Computed values

crystal, space group, functional, result
C16H14BN6Tl, "P21, no. 4", r2SCAN+rVV10, electron effective mass for density of states calculations 6.6 m_e; effective density of states for electrons at T = 300 K 4.3e+20 per cm³; energy of the next conduction band above the lowest one 0.00 eV; m_h* 14 m_e; hole density-of-states effective mass 13 m_e; 300 K effective density of valence-band states N_V 1.1e+21 per cm³
Ba2Ni(OH)6, P21/c, r2SCAN+U, principal component of the electric field gradient at the barium site 5.90 ×10²¹ V/m²; η of the EFG at Ba 0.60; absolute value of eQV_zz/h at the barium nucleus 33.6 MHz; highest nuclear quadrupole resonance frequency of barium 17.8 MHz; principal component of the electric field gradient at the nickel site 5.61 ×10²¹ V/m²; η of the EFG at Ni 0.35
LaNbNi2Sn2, "Pmn21, no. 31", r2SCAN shifted to the HSE06 gap, "long-wavelength index of refraction 5.13; electronic dielectric constant 26.3; index of refraction at 589 nm 4.10; optical birefringence (λ → ∞) 0.104; birefringence at a wavelength of 589 nm 0.031; E_onset (direct absorption, α = 1/μm) 0.56 eV"
SiTe2, "P21/c, no. 14", DFT-HSE06, theoretical band gap E_g 1.41 eV